First-principles data

Crystal  Symmetry  Theory  Remark  Bulk-to-shear modulus ratio  Longitudinal wave velocity [km/s]  vt [km/s]  Average acoustic velocity [km/s]  Debye temp. [K]  Minimum lattice thermal conductivity [W/m-K]  experimental value
O6RbScSe2  P63mc  r2SCAN  -  1.61  4.35  2.54  2.82  327  0.80  -
DyCl3 (dysprosium trichloride)  Cmcm  r²SCAN+rVV10  -  1.72  3.46  1.98  2.20  229  0.50  -
HfTiZr  P63/mmc  r2SCAN  metallic, and in good metals electrons carry most of the heat  1.59  4.56  2.67  2.96  320  0.73  -
AuScTe2  P21/c  r²SCAN+rVV10  -  2.10  2.42  1.31  1.46  143  0.30  -
cadmium metagermanate ilmenite  -  r2SCAN  -  2.90  6.13  2.98  3.35  444  1.3  CdGeO3 (phase not stated): longitudinal speed of sound = 4.78 km/s (polycrystal, complex structure, not garnet, bulk density 5.71 g/cm3), transverse speed of sound = 2.44 km/s (polycrystal, complex structure, not garnet, bulk density 5.71 g/cm3)
C4H10O6Zn  C2/c  r²SCAN+rVV10  -  2.29  3.84  2.02  2.26  328  1.0  -
N3V4Zn3Zr2  C2/c  r2SCAN  metallic, and in good metals electrons carry most of the heat  1.50  6.99  4.15  4.60  590  1.6  -
AgPd5Sc6  Immm  r2SCAN  metallic, and in good metals electrons carry most of the heat  3.11  4.88  2.32  2.61  295  0.77  -
Ba5In4Se7Te4  Imm2  r²SCAN+rVV10  -  2.34  3.11  1.63  1.82  167  0.34  -
LiNaPo  P4/nmm  r²SCAN+rVV10  -  1.63  2.89  1.68  1.86  186  0.39  -
Li2Sn(OH)6·2H2O  P21/c  r²SCAN+rVV10  -  2.22  5.34  2.83  3.16  475  1.6  -
Cu3SSe3Ta  R3m  r2SCAN  -  1.56  3.49  2.05  2.28  241  0.53  -
Te4Zr3  P63/m  r²SCAN+rVV10  metallic, and in good metals electrons carry most of the heat  1.62  3.85  2.24  2.48  238  0.48  -
AlGaPd  F-43m  r2SCAN  metallic, and in good metals electrons carry most of the heat  4.27  4.88  2.06  2.33  269  0.75  -
Sc5Ru  C2/m  r2SCAN  metallic, and in good metals electrons carry most of the heat  1.75  5.40  3.08  3.42  362  0.81  -
BaCa2Pt2  Cmc21  r2SCAN  metallic, and in good metals electrons carry most of the heat  2.64  3.16  1.58  1.78  174  0.38  -
AgN2P  I-42d  r2SCAN  -  2.24  7.10  3.75  4.20  561  1.6  -
LaPd4Cu  P-6m2  r2SCAN  metallic, and in good metals electrons carry most of the heat  3.00  4.48  2.15  2.42  275  0.71  -
EuGa3Ni2  Cmcm  r2SCAN  metallic, and in good metals electrons carry most of the heat  1.96  4.56  2.51  2.80  328  0.83  -
BaCo(CO3)F2  P63  r²SCAN+U  -  2.13  4.75  2.55  2.85  365  1.0  -
AuLa2Pt3Si4  P-4m2  r2SCAN  metallic, and in good metals electrons carry most of the heat  2.31  4.70  2.46  2.76  310  0.76  -
Sr2Pd2Si  Fdd2  r2SCAN  metallic, and in good metals electrons carry most of the heat  2.34  3.97  2.07  2.32  241  0.55  -
τ1-Al3Fe3Si2  -  r2SCAN  metallic, and in good metals electrons carry most of the heat  1.58  7.36  4.31  4.78  613  1.7  -
RhZn2Zr  Pmmn  r2SCAN  metallic, and in good metals electrons carry most of the heat  2.67  4.95  2.47  2.77  330  0.88  -